crystal, case, functional, remark, result
O interstitial in the interfacial region of amorphous Al2O3 on the (-201) surface of β-Ga2O3, "z = 3.1 Å into a-Al2O3 (z = 0 at interface 1), bonding neighbors: q = +2, 2 Al + 1 O, and q = -2, 3 Al", HSE06, one site in one model; a metastable level; its depth differs with its charge; this method missed its lab check, "E(0/-1) − E_V(β-Ga2O3) 3.30 eV; transition level below conduction band of β-Ga2O3 (0/-1) 0.89 eV; ε(0/-1) − E_VBM, a-Al2O3 2.62 eV; energy from the 0/-1 transition level up to the amorphous Al2O3 CBM 2.82 eV; E(-1/-2) − E_V(β-Ga2O3) 2.56 eV; transition level below conduction band of β-Ga2O3 (-1/-2) 1.64 eV"
oxygen vacancy close to the interface between amorphous SiO2 and (010) β-Ga2O3, "β-Ga2O3 side of interface 1, 5.3 Å deep, site bound to 3 Ga atoms", HISS, one site in one model; the same calculation in HSE06 missed its lab check, E(+2/0) − E_V(β-Ga2O3) 3.59 eV